Simulation summary

Formula; Symmetry; Method; Electronic part of the relative permittivity (εel); Frequency of the lowest Γ-point optical mode [cm^-1]; max. Gamma-point phonon frequency (incl. LO/TO splitting) [cm^-1]; Largest principal static dielectric constant
Ga₂₇As₂₅N₂; P1; DFT-r2SCAN; 12.15; 57; 517; 15.1